Computed values

| Crystal | Space group | System | Functional | Remark | Result |
|---|---|---|---|---|---|
| TiNiGe2 | Pmn21 | (100) surface, 3.9 Å film | DFT-PBEsol | - | ⟨d_NN⟩ 2.433 Å; geometric slab thickness excluding atomic radii 2.804 Å; minimum distance between any two atoms 2.397 Å |
| monoclinic ordered TiSi₀.₅Ge₀.₅ | C2/m | (100)-oriented surface, 6.5 Å slab | DFT-PBEsol | - | ⟨d_NN⟩ 2.612 Å; geometric slab thickness excluding atomic radii 4.482 Å; minimum distance between any two atoms 2.598 Å |
| trigonal CdSnMoO₆ (cadmium tin molybdenum oxide) | P312 | (112̄0)-oriented surface, 5.3 Å slab | DFT-PBE | - | ⟨d_NN⟩ 1.893 Å; geometric slab thickness excluding atomic radii 5.219 Å; minimum distance between any two atoms 1.766 Å |
| monoclinic gallium(III) sulfide | - | (010)-oriented surface, 9.8 Å slab | DFT-PBE | - | ⟨d_NN⟩ 2.266 Å; geometric slab thickness excluding atomic radii 9.565 Å; minimum distance between any two atoms 2.196 Å |
| monoclinic ZrPtS₂Se₂ | Pm | 2D form, 1 layer thick | r2SCAN+D3(BJ) | - | ⟨d_NN⟩ 2.468 Å; thickness d from the bottommost to the topmost atom 3.206 Å; lattice parameter a 3.660 Å; unit-cell edge length b 6.066 Å |
| rhombohedral Cs₂PtCl₃I₃ | R3m | (112̄0)-oriented surface, 16.1 Å slab | DFT-PBE | - | ⟨d_NN⟩ 2.764 Å; geometric slab thickness excluding atomic radii 15.72 Å; minimum distance between any two atoms 2.388 Å |
| monoclinic CoNiGeSi | P2₁/m | (001)-oriented surface, 11.9 Å slab | DFT-PBE | - | ⟨d_NN⟩ 2.294 Å; geometric slab thickness excluding atomic radii 10.69 Å; minimum distance between any two atoms 2.255 Å |
| hexagonal CrMoCN | P6̄m2 | (112̄0)-oriented surface, 5.5 Å slab | DFT-PBEsol | doubtful | ⟨d_NN⟩ 1.953 Å; geometric slab thickness excluding atomic radii 3.999 Å; minimum distance between any two atoms 1.871 Å |
| orthorhombic nickel germanide | - | (100)-oriented surface, 8.1 Å slab | DFT-PBE | - | ⟨d_NN⟩ 2.377 Å; geometric slab thickness excluding atomic radii 7.308 Å; minimum distance between any two atoms 2.337 Å |
| monoclinic MoReS₂Te₂ | Cm | 2D form, 2L | PBE+D3(BJ) | - | ⟨d_NN⟩ 2.492 Å; thickness d from the bottommost to the topmost atom 9.961 Å; mean interlayer spacing ⟨d⟩ 6.367 Å |
| monoclinic Cd₂P₃Cl | C2/c | (001)-oriented surface, 15.1 Å slab | DFT-PBE | - | ⟨d_NN⟩ 2.412 Å; geometric slab thickness excluding atomic radii 14.17 Å; minimum distance between any two atoms 2.173 Å |
| hexagonal NbSe₂ (niobium diselenide) | P6₃/mmc | 2D form, 2L | PBE+D3(BJ) | - | ⟨d_NN⟩ 2.595 Å; thickness d from the bottommost to the topmost atom 9.505 Å; mean interlayer spacing ⟨d⟩ 6.127 Å |
| tetragonal ordered Mg₀.₅Zn₀.₅O | P4/mmm | (110)-oriented surface, 8.6 Å slab | DFT-PBE | - | ⟨d_NN⟩ 2.133 Å; geometric slab thickness excluding atomic radii 6.577 Å; minimum distance between any two atoms 2.105 Å |
| trigonal PtSeTe | P3̄m1 | (112̄0)-oriented surface, 5.9 Å slab | DFT-PBE | - | ⟨d_NN⟩ 2.567 Å; geometric slab thickness excluding atomic radii 3.843 Å; minimum distance between any two atoms 2.444 Å |
| SrAgAs | P63/mmc | (11-20) surface, 6.7 Å film | DFT-r2SCAN | - | ⟨d_NN⟩ 2.752 Å; geometric slab thickness excluding atomic radii 4.852 Å; minimum distance between any two atoms 2.533 Å |
| rhombohedral ZrNbCN | R3m | (112̄0)-oriented surface, 9.6 Å slab | DFT-PBEsol | - | ⟨d_NN⟩ 2.145 Å; geometric slab thickness excluding atomic radii 7.967 Å; minimum distance between any two atoms 2.062 Å |
| C11b Hf₂Cu | - | (100)-oriented surface, 7.8 Å slab | DFT-PBEsol | - | ⟨d_NN⟩ 2.744 Å; geometric slab thickness excluding atomic radii 6.132 Å; minimum distance between any two atoms 2.711 Å |
| wurtzite GaAs | P63mc | (11-20) surface, 8.0 Å film | DFT-PBEsol | - | ⟨d_NN⟩ 2.421 Å; geometric slab thickness excluding atomic radii 6.420 Å; minimum distance between any two atoms 2.403 Å |
| B2 TiZn | Pm-3m | (110) surface, 6.6 Å film | DFT-PBEsol | - | ⟨d_NN⟩ 2.663 Å; geometric slab thickness excluding atomic radii 4.467 Å; minimum distance between any two atoms 2.641 Å |
| monoclinic VW₃Ge₂Si₆ | C2/m | (100)-oriented surface, 11.8 Å slab | DFT-PBEsol | - | ⟨d_NN⟩ 2.547 Å; geometric slab thickness excluding atomic radii 11.08 Å; minimum distance between any two atoms 2.417 Å |
| monoclinic Pb₃CdTe₄ (lead cadmium telluride) | C2/m | (100)-oriented surface, 14.6 Å slab | DFT-PBEsol | - | ⟨d_NN⟩ 2.980 Å; geometric slab thickness excluding atomic radii 13.94 Å; minimum distance between any two atoms 2.903 Å |
| hcp aluminum | - | (112̄0)-oriented surface, 5.7 Å slab | DFT-PBE | - | ⟨d_NN⟩ 2.723 Å; geometric slab thickness excluding atomic radii 4.039 Å; minimum distance between any two atoms 2.723 Å |
| rock-salt SnTe | Fm-3m | (110) surface, 9.0 Å film | DFT-PBE | - | ⟨d_NN⟩ 2.997 Å; geometric slab thickness excluding atomic radii 6.967 Å; minimum distance between any two atoms 2.995 Å |
| Na2TaNbO6 | R-3 | (11-20) surface, 8.3 Å film | DFT-PBE | - | ⟨d_NN⟩ 2.001 Å; geometric slab thickness excluding atomic radii 7.661 Å; minimum distance between any two atoms 1.788 Å |